Computed values

At the HSE06 level, a molybdenum interstitial defect in α-Al2O3 (#167) (charge +1, spin 1/2, about Ci symmetry, nucleus: Al with 6 O at 1.83 to 2.00 Å, 2.85 Å from the atom with the most spin, mean of 2 alike) (remark: the isotropic part lacks core polarization) shows an isotropic component of the aluminum-27 hyperfine interaction of 4.37 MHz and an axial part b of the aluminum-27 hyperfine interaction (A∥ = A_iso + 2b) of 0.56 MHz.

According to PBEsol on HSE06 geometries, the lithium-lithium pair (Li_Al–Li_Al) in wurtzite AlN (charge -1, spin 1/2, about C1 symmetry, nucleus: Al with 4 N at 1.86 to 1.95 Å, 1.95 Å from the atom with the most spin) (remark: the ground state is unsure; the isotropic part lacks core polarization) has an isotropic component of the aluminum-27 hyperfine interaction of -6.53 MHz and an axial part b of the aluminum-27 hyperfine interaction (A∥ = A_iso + 2b) of 1.59 MHz.